Calculated properties

transition-state theory on r2SCAN+rVV10 predicts that the reaction Ru(tmm)(CO)3 → Ru(tmm)(CO)2* + CO (Ru(tmm)(CO)3 = tricarbonyl(trimethylenemethane)ruthenium) at a full inhibitor layer of methanesulfonic acid (bound by MeSO3H + OH* → CH3SO3* + H2O; 3.4 per nm²), less one molecule per cell, on non-crystalline SiO2 with 4.1 surface OH groups per square nanometer (cell footprint 1.45 nm², gas pressure set to 10 Pa) (remark: not checked against measurements; a product has no bond to the surface, and might desorb; one patch of a glass that a learned potential made; the slab has a lower form; with estimated vibrations) has a log10 of the backward rate constant (s⁻¹) at 250 °C of 11.2, an Arrhenius activation energy for desorption of the gaseous product at 250 °C of 0.26 eV, a log10 of the pre-exponential of the product desorption step in s⁻¹ at 250 °C of 15.1 and a lg(k_des/s⁻¹) for gaseous product desorption, T = 250 °C of 12.6.

DFT-r2SCAN predicts that wz-AlN with Hf and compensating vacancies on 6.25% and 2.08% of the cation lattice sites, respectively ((0001) film, +1% epitaxial strain, one Al44Hf3N48 SQS supercell) (remark: the same calculation in HSE06 missed its lab check) has a computed Eg (counting any defect levels) of 3.13 eV.

a collision-limit estimate on CCSD(T)//PBE0-D3(BJ) predicts that the gas-phase reaction Ti(NMe2)2(OH)2 → Ti(NMe2)(OH)2 + NMe2 (remark: not checked against measurements) has a log10 of the upper limit to the high-pressure-limit rate constant (s⁻¹) at 200 °C of -15.3, a log10 of the upper limit to the high-pressure-limit rate constant (s⁻¹) at 300 °C of -9.2 and a log10 of the upper limit to the high-pressure-limit rate constant (s⁻¹) at 400 °C of -5.0.

r2SCAN+rVV10 predicts that layered hexagonal (held flat) AlN with Ca on 8.33% of the cation sites and Si on 8.33% of the cation sites (stress-free, one quasi-random Al40Ca4Si4N48 cell) has a mean Bader charge on Al atoms of 2.52 e, a mean Bader charge on Ca atoms of 1.38 e, a mean Bader charge on Si atoms of 3.14 e and a mean Bader charge on N atoms of -2.47 e.

r2SCAN ΔSCF on r2SCAN+rVV10 geometries gives an O atom (bonded to C, and to 2 Cu of the surface) of intact adsorbed HCHO on bare Cu(111) (coverage 1.14 per nm²) an O 1s core-level binding energy relative to EF (calibrated against one experimental peak) of 530.35 eV.

LAK on r2SCAN geometries predicts that an O atom (bonded to 3 In and 1 Ga; 3.13 Å from the defect) at an O vacancy holding two H (charge +2; as one H on metal and a hydroxyl; the missing O was bonded to 2 In and 1 Zn; nearest metals In at 2.1 Å, Zn at 2.1 Å, In at 2.2 Å, Ga at 2.9 Å and Zn at 3.4 Å) in amorphous InGaZnO4 (cooled at 3 K/ps) (remark: such values missed their lab check; a learned potential made the glass) has an electric quadrupole coupling constant C_Q of the O-17 nucleus of 2.14 MHz.

DFT-PBEsol predicts that wurtzite Al0.67Sc0.33N containing 8.33 at.% boron relative to total cations (Al28Sc16B4N48 SQS (one configuration), (0001) film strained biaxially by -3%, homogeneous +P to -P or reverse switching through the layered hexagonal structure) has a half of the polarisation reversal 2P_s along the c-axis of 117.0 μC/cm².

r2SCAN-D4//ωB97X-D3(BJ) gives the gas-phase dissociative electron attachment e⁻ + AsFBr → AsBr + F⁻ (remark: not checked against measurements) a reaction threshold energy from thermochemistry at 0 K of 1.06 eV.

RPBE on r2SCAN geometries gives a single interstitial Rh atom in a-Hf41Si11N48 (inserted into the largest voids, then relaxed, average over sites) (remark: the same calculation in r2SCAN missed its lab check; a learned potential made the glass; single hops understate the barrier to diffusion) a minimum migration energy for one hop of 1.30 eV and a solution energy at the saddle point of the lowest-barrier hop, relative to bulk Rh of 0.80 eV.

r2SCAN ΔSCF on r2SCAN+rVV10 geometries predicts that an N atom (bonded to N, and to Ir of the surface) of intact adsorbed N2O on O-covered Ir(111) (0.25 ML, fcc sites, 2×2) (0.98 nm⁻² coverage) (remark: at best metastable, as a reacted form is lower) has a N 1s core-level binding energy relative to EF (calibrated against one experimental peak) of 400.69 eV.

DD-PBE0 on HSE06 geometries predicts that a complex of a vacancy on the zinc sublattice and interstitial hydrogen (V_Zn–H_i) in ZnO (charge 0, spin 1/2, about C1 symmetry, nucleus: O with 3 Zn at 2.00 to 2.01 Å, with the most spin) has an a_iso(¹⁷O) of -50.3 MHz, a ¹⁷O dipolar hyperfine coupling T (A∥ = a_iso + 2T) of -121 MHz, a ¹⁷O quadrupolar coupling constant CQ of -12.7 MHz and a spin-up minus spin-down electron count in the atom's Voronoi cell of 0.819 electrons.

rev-vdW-DF2 predicts that a 5-layer stack of BN in Ab Ca Bc Cb Ba stacking (stacking sequence read from the bottom up, capital letters denote anions) (remark: not checked against measurements) has an interlayer gap d between layers 1 and 2 from the bottom, measured between facing atomic planes of 3.272 Å, an interlayer gap d between layers 2 and 3 from the bottom, measured between facing atomic planes of 3.258 Å, an interlayer gap d between layers 3 and 4 from the bottom, measured between facing atomic planes of 3.271 Å and an interlayer gap d between layers 4 and 5 from the bottom, measured between facing atomic planes of 3.269 Å.